First-principles data

Q: What does r2SCAN+rVV10 give for layered perovskite Rb₂MgF₄?
A: The density is 4.06 g/cm³, the energy above competing phases is -8 meV/atom and the cohesive energy is 4.42 eV/atom.

Q: What does r2SCAN+rVV10 give for AgPb2InS4 (C2/m)?
A: The density is 6.94 g/cm³, the energy above competing phases is 31 meV/atom and the cohesive energy is 3.62 eV/atom.

Task: estimate the r²SCAN result for CsLiBaH₄ (I4mm, tetragonal).
Answer: density 3.48 g/cm³, energy above competing phases 52 meV/atom and cohesive energy 2.42 eV/atom

Q: What does r2SCAN+rVV10 give for K₂CuSb (Cmcm, orthorhombic)?
A: The density is 3.46 g/cm³, the energy above competing phases is 30 meV/atom and the cohesive energy is 2.58 eV/atom.

Task: estimate the r²SCAN result for Mo₂ReTc (Ama2, orthorhombic).
Answer: density 13.00 g/cm³, cohesive energy 6.23 eV/atom and states at Fermi level 0.954 per eV per atom

Task: estimate the r²SCAN result for SrGeN2 (P212121).
Answer: density 5.46 g/cm³ and cohesive energy 4.53 eV/atom

Q: What does r²SCAN give for NbH3As2O9 (Cc)?
A: The density is 3.69 g/cm³, the energy above competing phases is 28 meV/atom and the cohesive energy is 4.54 eV/atom.

Task: estimate the r2SCAN+rVV10 result for Pb₂BrCl₃ (Pmn2₁, orthorhombic).
Answer: density 6.26 g/cm³, energy above competing phases 3 meV/atom and cohesive energy 3.30 eV/atom

Q: What does r²SCAN give for Ti₄NbN₅ (R-3m, rhombohedral)?
A: The density is 6.05 g/cm³, the energy above competing phases is 42 meV/atom, the cohesive energy is 6.69 eV/atom and the states at Fermi level is 0.41 per eV per atom.

Q: What does r²SCAN give for Pb₂Cl₃F (P-4m2, tetragonal)?
A: The density is 6.39 g/cm³ and the energy above competing phases is 105 meV/atom.

When SeO2 (downeyite, P42/mbc) is measured, the density is 4.161 g/cm³ (X-ray).
Task: estimate the r2SCAN+rVV10 result for SeO2 (Ama2).
Answer: density 4.41 g/cm³, energy above competing phases 7 meV/atom and cohesive energy 3.55 eV/atom

Measurements on BaRe2O8 (phase not stated) find a density of 5.91 g/cm³.
Task: estimate the r²SCAN result for BaRe₂O₈ (R-3, rhombohedral).
Answer: density 4.01 g/cm³, energy above competing phases 14 meV/atom and cohesive energy 5.81 eV/atom

Q: What does r²SCAN give for Hf2TiCS2 (R-3m)?
A: The density is 8.94 g/cm³, the energy above competing phases is 27 meV/atom, the cohesive energy is 6.67 eV/atom and the states at Fermi level is 0.27 per eV per atom.

Task: estimate the PBEsol result for CaScPt₂ (Fm-3m, cubic).
Answer: density 10.68 g/cm³ and states at Fermi level 0.45 per eV per atom

In the lab, BaPd5 (P6/mmm) shows a density of 9.66 g/cm³ (CaCu5 type, X-ray density, X-ray powder diffraction).
Q: What does r²SCAN give for BaPd5 (P6/mmm)?
A: The density is 9.58 g/cm³, the cohesive energy is 4.12 eV/atom and the states at Fermi level is 0.91 per eV per atom.

Task: estimate the r²SCAN result for K2Li4Cu9Si5 (P4/nmm).
Answer: density 4.09 g/cm³, energy above competing phases 49 meV/atom, cohesive energy 3.47 eV/atom and states at Fermi level 0.30 per eV per atom

Task: estimate the r²SCAN result for AgTaF₆ (R-3, rhombohedral).
Answer: density 5.17 g/cm³, energy above competing phases 6 meV/atom and cohesive energy 4.97 eV/atom

Task: estimate the r²SCAN result for Tc4CoGe3 (P4/mmm).
Answer: density 10.27 g/cm³, cohesive energy 5.23 eV/atom and states at Fermi level 0.476 per eV per atom

Q: What does r²SCAN give for SrRh2P2 (I4/mmm)?
A: The density is 6.39 g/cm³, the energy above competing phases is 50 meV/atom, the cohesive energy is 4.94 eV/atom and the states at Fermi level is 0.58 per eV per atom.

Q: What does r²SCAN give for Hf₂B₃Cl (P-3m1, trigonal)?
A: The density is 9.29 g/cm³, the energy above competing phases is 51 meV/atom, the cohesive energy is 6.67 eV/atom and the states at Fermi level is 0.11 per eV per atom.

In the lab, MoO2 (P21/c) shows a cohesive energy of 6.03 eV per atom (atomization enthalpy at 298 K, from measured heats, thermochemical cycle). In the lab, MoO2 (rutile-type) shows a density of 6.47 g/cm³.
Task: estimate the r²SCAN result for MoO₂ (I4/m, tetragonal).
Answer: density 5.89 g/cm³, energy above competing phases 212 meV/atom, cohesive energy 5.67 eV/atom and states at Fermi level 0.11 per eV per atom

Experimentally, GeAsSe (Pnna) has a density of 5.03 g/cm³ (X-ray density, X-ray diffraction).
Task: estimate the r2SCAN+D4 result for GeAsSe (Cmc2₁, orthorhombic).
Answer: density 4.53 g/cm³ and energy above competing phases 49 meV/atom

In experiments on ZnGeP2 (chalcopyrite, I-42d), the density is 4.04 g/cm³ (298 K).
Task: estimate the r²SCAN result for ZnGeP₂ (Pmc2₁, orthorhombic).
Answer: density 4.17 g/cm³, energy above competing phases 25 meV/atom and cohesive energy 3.30 eV/atom

Task: estimate the optB86b-vdW result for Bi2TeI (R-3m).
Answer: density 7.46 g/cm³ and states at Fermi level 0.016 per eV per atom

Q: What does r²SCAN give for Ba2Cd3P (R32)?
A: The density is 5.00 g/cm³, the energy above competing phases is 74 meV/atom, the cohesive energy is 2.37 eV/atom and the states at Fermi level is 0.27 per eV per atom.

Q: What does r²SCAN give for π-HoBO₃?
A: The density is 6.94 g/cm³ and the energy above competing phases is -74 meV/atom.

Task: estimate the r²SCAN result for CaGeN₂ (I-42d, tetragonal).
Answer: density 4.45 g/cm³ and cohesive energy 4.68 eV/atom

Q: What does r2SCAN+rVV10 give for Ba₂SrI₆ (I4/mmm, tetragonal)?
A: The density is 4.58 g/cm³, the energy above competing phases is 46 meV/atom and the cohesive energy is 3.68 eV/atom.

Q: What does r²SCAN give for CaMg₅SbAs₃ (P3m1, trigonal)?
A: The density is 3.59 g/cm³, the energy above competing phases is 42 meV/atom and the cohesive energy is 3.04 eV/atom.

Q: What does r2SCAN+rVV10 give for I-Cu₂WS₄ (I-42m, tetragonal)?
A: The density is 4.96 g/cm³, the energy above competing phases is 39 meV/atom and the cohesive energy is 4.66 eV/atom.

Task: estimate the r²SCAN result for BaBi₂ (Fd-3m, cubic).
Answer: density 8.39 g/cm³, energy above competing phases 135 meV/atom, cohesive energy 2.87 eV/atom and states at Fermi level 0.54 per eV per atom

Q: What does r²SCAN give for GeOsS (Pmn2₁, orthorhombic)?
A: The density is 10.21 g/cm³ and the cohesive energy is 5.28 eV/atom.